| Formula | Functional | Computed smallest direct gap [eV] |
|---|---|---|
| β-NaS | HSE06@PBE | 2.352 |